When LaMgTaO5 (space group P4/nmm) is calculated with r²SCAN, the density is 5.71 g cm⁻³, the formation energy ΔE_cp relative to the most competing phases is 98 meV atom⁻¹ and the cohesive energy of the solid is 6.76 eV per atom. When Sc2GeSe4 (space group R-3m) is calculated with r²SCAN+rVV10, the density is 4.79 g cm⁻³, the formation energy ΔE_cp relative to the most competing phases is 96 meV atom⁻¹ and the cohesive energy of the solid is 4.71 eV per atom. We ran r²SCAN+rVV10 on PbHgS (space group P2_1/m) and found that its density is 8.44 g cm⁻³, its formation energy ΔE_cp relative to the most competing phases is 149 meV atom⁻¹ and its cohesive energy of the solid is 2.58 eV per atom. Experiment gives AgBiS2 (matildite, P-3m1) a density of 6.9 g/cm³ (measured density). When AgBiS2 (space group C2/c) is calculated with r²SCAN, the density is 6.69 g cm⁻³, the formation energy ΔE_cp relative to the most competing phases is 10 meV atom⁻¹ and the cohesive energy of the solid is 3.07 eV per atom.